{"compound": "C2I4O2Pt2", "space_group": "C2/c", "system": "at 4 gigapascals", "method": "HSE06+D3", "calculated band-gap energy [eV]": 2.3}